Computed values

## methylated amorphous SiO2 (a model of SiOCH), with 2.8 Si-CH3 and 1.4 OH per nm², carrying the product of O-H* + CoCp(CO)2 → O-Co(CO)2* + CpH, reaction Co(CO)2* + H2 → CoH(CO)2* + H* (with that H on an atom that held the fragment), slab cell with a surface area of 1.45 nm²
r2SCAN+rVV10 results
remark: not checked against measurements; a structure isn't fully relaxed; one patch of a glass that a learned potential made; the slab may have a lower form
ΔE$_{TS}$ (vs. separated reactants): 0.25 eV
adsorbed-product state energy with respect to the isolated reactants: -0.26 eV

## TiN(111) surface with 1 ML of F at the lattice positions of the next N layer, reaction F* + MoO2Cl2 → MoO2FCl2* (bound by one of its O in the place of that F), slab cell with a surface area of 0.93 nm²
rev-vdW-DF2//r2SCAN+rVV10 results
remark: r2SCAN+rVV10 missed its lab check on barriers; a higher saddle may lie on the way; includes a rearrangement of the surface; the saddle may be that of another motion
E$_{a}$ from the adsorbed state: 0.01 eV

## a-HfO$_{2}$ with an OH site density of 6.7 sites/nm², reaction HfCl4 → HfCl3* + Cl* at a full inhibitor layer of butyl(dimethylamino)dimethylsilane (bound by SiMe2(nBu)(NMe2) + H* → SiC6H15* + C2H7N; 2.5 per nm²), slab cell with a surface area of 1.19 nm²
r2SCAN+rVV10 results
remark: not checked against measurements; in the adsorbed product the ligand only bridges to the surface; one patch of a glass that a learned potential made; other bonds change too
adsorbed-product state energy with respect to the isolated reactants: -1.56 eV

## bare Co(0001), bis(acetylacetonato)dicarbonylruthenium adsorbed, 1.47 nm² cell, gas at 10 Pa
transition-state theory on r2SCAN+rVV10 results
remark: crowded by its periodic images; the adsorbed molecule has a nearly broken bond
log10 θ$_{eq}$ of the intact molecule at 250 °C, neglecting reactions: 0.0

## bare Cu(111) slab, tris(tert-butoxy)(hydroxy)silane adsorbed, slab cell with a surface area of 1.48 nm²
transition-state theory on rev-vdW-DF2//r2SCAN+rVV10 results
remark: this method missed its lab check on desorption
Arrhenius activation energy for molecular desorption (250 °C): 0.88 eV
lg(k$_{des}$/s⁻¹), molecular desorption, T = 150 °C: 7.8
lg(k$_{des}$/s⁻¹), molecular desorption, T = 250 °C: 9.9
lg(k$_{des}$/s⁻¹), molecular desorption, T = 350 °C: 11.2
lg(k$_{des}$/s⁻¹), molecular desorption, T = 450 °C: 12.1

## (2×1) oxygen-covered W(110) surface (½ ML in threefold sites), reaction MoO2Cl2 → MoO2Cl* + Cl*, 10 Pa gas pressure, 1.13 nm² cell
transition-state theory on rev-vdW-DF2//r2SCAN+rVV10 results
remark: this method missed its lab check on sticking probabilities; a lower path may exist; a structure isn't fully relaxed; other bonds change too
log10 of the reverse rate constant in s⁻¹ at 250 °C: 6.4

## bare Mo(110) slab, reaction C6H5S* + H2 → PhSH + H* at a full inhibitor layer of benzenethiol (bound by PhSH → C6H5S* + ½ H2; 2.0 per nm²), slab cell with a surface area of 1.54 nm²
r2SCAN+rVV10 results
remark: the saddle covers only an earlier part of the step; the saddle may be that of another motion
minimum possible magnitude of the transition state's imaginary frequency: 373 cm⁻¹
zero-point correction to the TS energy referenced to the separated reactants: 0.08 eV

## bare Ru(0001) slab, tricarbonyl(trimethylenemethane)ruthenium adsorbed on a full inhibitor layer of (tert-butyl)(dimethylamino)dimethylsilane (bound by SiMe2(tBu)(NMe2) → SiC8H20N* + ½ H2; 1.9 per nm²), less one molecule per cell,, slab cell with a surface area of 1.57 nm²
transition-state theory on optB88-vdW//r2SCAN+rVV10 results
remark: not checked against measurements; with estimated vibrations
Arrhenius activation energy for molecular desorption (250 °C): 2.56 eV
lg(k$_{des}$/s⁻¹), molecular desorption, T = 150 °C: -12.4
lg(k$_{des}$/s⁻¹), molecular desorption, T = 250 °C: -6.5
lg(k$_{des}$/s⁻¹), molecular desorption, T = 350 °C: -2.6

## bare β-Mo2N(001), reaction MoO2Cl2 → MoO2Cl* + Cl*, slab cell with a surface area of 1.44 nm²
RPBE//r2SCAN+rVV10 results
remark: not checked against measurements; its electronic state is in doubt; r2SCAN+rVV10's magnetism here may be an artefact; the slab has a lower form
adsorbed-product state energy with respect to the isolated reactants: -2.92 eV

## bare cobalt(0001) versus amorphous SiO$_{2}$, OH coverage 4.1 nm⁻², initial uptake of (2,4-dimethylpentadienyl)(ethylcyclopentadienyl)ruthenium with no inhibitor, P$_{prec}$ = 10 Pa
transition-state theory on optB88-vdW//r2SCAN+rVV10 (no better than guessing on published processes) results
remark: r2SCAN+rVV10 missed its lab check on sticking probabilities; first steps on ideal surfaces, not a film's selectivity; one patch of a glass that a learned potential made; the limits are for a further step that takes 1 s or no time; the slab has a lower form; this approach missed its lab check on selectivity; uptake on SiO2 is rough
lower bound on the uptake rate on Co(0001) relative to that on SiO$_{2}$ at 150 °C, as log10: 0.0
log10(uptake rate on Co(0001) / uptake rate on SiO$_{2}$) at 150 °C, upper limit: 4.3

## amorphous WO$_{3}$ (OH coverage 4.1 nm⁻²) as native tungsten oxide, functionalized via O-H* + MoOCl$_{4}$ → O-MoOCl$_{3}$* + HCl, reaction MoOCl3* + H2 → MoHCl3(OH)*, slab cell with a surface area of 1.46 nm²
r2SCAN+rVV10 results
remark: one patch of a glass that a learned potential made; the precursor's own reaction is doubtful
net Bader charge of the reacting Mo atom at the TS: 2.47 e
net Bader charge of the reacting O atom at the TS: -0.75 e

## Cu2O(100) with 5.6 bridging OH per nm² (a model of copper's native oxide), carrying the product of O-H* + CoCp2 → O-Co(C5H5)* + CpH, H2 adsorbed, 1.43 nm² cell, gas at 10 Pa
transition-state theory on r2SCAN+rVV10 results
remark: not checked against measurements; a bond of the adsorbed molecule is much longer than in the gas; the precursor's own reaction is doubtful
log10 θ$_{eq}$ of the intact molecule at 250 °C, neglecting reactions: -11.3

## Si(100)-(2×1), with one H on each dimer atom, carrying the product of Si-H* + Ru(C6H6)(chd) → Si-Ru(C6H6)(chd·H)*, H2 adsorbed, 10 Pa gas pressure, 1.18 nm² cell
transition-state theory on rev-vdW-DF2//r2SCAN+rVV10 results
remark: not checked against measurements
log10 θ$_{eq}$ of the intact molecule at 250 °C, neglecting reactions: -7.2

## amorphous MoO3 with 4.1 OH per nm² (a model of molybdenum's native oxide), reaction Ru(tmm)(CO)3 → Ru(tmm)(CO)2* + CO (Ru(tmm)(CO)3 = tricarbonyl(trimethylenemethane)ruthenium) at a full inhibitor layer of acetic acid (bound by AcOH + OH* → C2H3O2* + H2O; 4.1 per nm²), 1.46 nm² cell, gas at 10 Pa
transition-state theory on HSE06-D3(BJ)//r2SCAN+rVV10 results
remark: not checked against measurements; a structure isn't fully relaxed; from a constrained structure, not a true saddle; one patch of a glass that a learned potential made; the reference layer relaxed to a lower form; with estimated vibrations
log10(k/s⁻¹) from the adsorbed state at 250 °C: -2.2
log10 of the reverse rate constant in s⁻¹ at 250 °C: 7.4

## amorphous Si2N2O with 1.7 NH2, 3.4 OH and 3.4 NH per nm², reaction Mo(PhEt)2 → Mo(PhEt)* + PhEt (Mo(PhEt)2 = bis(ethylbenzene)molybdenum), 1.18 nm² cell
optB88-vdW//r2SCAN+rVV10 results
remark: r2SCAN+rVV10 missed its lab check on barriers; a lower path may exist; a spin crossing wasn't calculated; a structure isn't fully relaxed; crowded by its periodic images; its edge-sharing tetrahedra may be unusually reactive; one patch of a glass that a learned potential made; the products lie above the transition state; the saddle may be that of another motion; the slab has a lower form
E$_{a}$ from the adsorbed state: 2.80 eV
ΔE$_{TS}$ (vs. separated reactants): 1.66 eV

## wurtzite-type CoO(0001) surface with a bridging OH coverage of 5.7 nm⁻² (model of the native oxide of Co), reaction Ru(tmm)(CO)3 → Ru(tmm)(CO)2* + CO (Ru(tmm)(CO)3 = tricarbonyl(trimethylenemethane)ruthenium) at a full inhibitor layer of butanethiol (bound by BuSH + OH* → C4H9S* + H2O; 5.7 per nm²), less one molecule per cell,, slab cell with a surface area of 1.40 nm²
r2SCAN+rVV10 results
remark: not checked against measurements; a higher saddle may lie on the way
ΔE$_{TS}$ (vs. separated reactants): 2.67 eV
E$_{a}$ from the adsorbed state: 3.17 eV
ΔE‡ shift of the TS level by the inhibitor (inhibited − uninhibited, best site on each): 1.98 eV

## hydroxylated monoclinic ZrO2(-111), with 4.5 bridging OH per nm², carrying the product of Ru(dmbd)(CO)3 → Ru(dmbd)(CO)2* + CO, H2 adsorbed, 10 Pa gas pressure, 1.33 nm² cell
transition-state theory on ωB97M-V//r2SCAN+rVV10 results
remark: not checked against measurements
log10 θ$_{eq}$ of the intact molecule at 250 °C, neglecting reactions: -7.6

## hydroxylated wurtzite ZnO(0001), with 5.6 bridging OH per nm², MoCl5 adsorbed on a full inhibitor layer of aniline (bound by aniline + OH* → C6H6N* + H2O; 4.9 per nm²), 1.44 nm² cell
optB88-vdW//r2SCAN+rVV10 results
remark: not checked against measurements; the adsorbed precursor is ionized, so this holds only at about one per cell; the polar slab has an unscreened field
molecular adsorption energy (negative if bound): -1.03 eV

## bare Pt(111), reaction Hf(NMe2)4 → Hf(NMe2)3* + NMe2* (Hf(NMe2)4 = tetrakis(dimethylamido)hafnium) at a full inhibitor layer of pyridine (bound by pyridine → C5H4N* + ½ H2; 4.2 per nm²), 1.67 nm² cell
rev-vdW-DF2//r2SCAN+rVV10 results
remark: not checked against measurements; from a constrained structure, not a true saddle
ΔE$_{TS}$ (vs. separated reactants): 2.88 eV
E$_{a}$ from the adsorbed state: 3.46 eV
ΔE‡ shift of the TS level by the inhibitor (inhibited − uninhibited, best site on each): 5.44 eV